Simulation summary

## hydroxylated α-cristobalite SiO2(101) (single silanols, 4.9 OH/nm²), surface O atom (bonded to H and Si, and to In of the adsorbate; level with the adsorbate-free surface's top heavy atom) beside the adsorbed product of the step O-InMe2* + O3 → O-InMe(OOOMe)* (earlier: InMe3 binds at O-H and loses Me as CH4), at a coverage of 0.61/nm²
PBEsol ΔSCF on r²SCAN+rVV10 geometries results
remark: its lab check passed, but had no case like this; the product may have lower forms
O 1s core-electron binding energy (CEBE) from the adsorbate-free substrate's vacuum level on a scale anchored to one measured line: 539.30 eV
O 1s core-level shift with respect to the substrate line: 1.36 eV